Calculated properties

LDA predicts that Li2ClI in #38 has a formation energy of -1.7 eV/atom.

PBEsol predicts that FeMnPtNi in P2/m (remark: not the ground state) has a formation energy of 0.0 eV/atom.